Computed values

[HSEsol] Rb2SiTe4 [No. 14]: cell volume per atom = 38.6 Å³ per atom
[r²SCAN] MnBe3 [P4/mmm], (221) surface: vacuum work function = 4.54 eV
[r2SCANh] Rb4As2S5 [No. 8] (remark: the crystal is unstable): energy released on O2 uptake = 5.67 eV per molecule
[a fit to the RPA's screening (on r2SCAN's bands)] LiTaO2 [R3m]: screening parameter μ = 1.42 Å⁻¹
[r²SCAN] copper niobate [No. 136]: critical strain at the ideal tensile strength = 5 %, theoretical tensile strength along c = 12.1 GPa
[r2SCAN+rVV10] Si3Te2Se [P-3m1], (0001) surface: γ_surf = 0.42 J m⁻²
[r²SCAN] YMoFe11(013) [No. 44]: γ_surf = 2.32 J m⁻²
[r2SCAN with spin-orbit coupling] Sb2TeSe2 [R3m]: r2SCAN overall share of conduction-band-edge spins along a single axis = 50 %, ΔE_valley (VBM, r2SCAN) = 0.000 meV
[r²SCAN] anti-bixbyite magnesium phosphide(111): γ_surf = 0.67 J m⁻²
[HSE06] Ge2Te3 [No. 12]: calculated smallest direct band-gap energy Eg,dir = 1.34 eV
[r²SCAN] ScHf3N4 [R-3m]: cell volume per atom = 11.5 Å³ per atom
[r²SCAN] Sc4Ni3Sn4 [No. 146]: magnetic moment = 0.00 μ_B/atom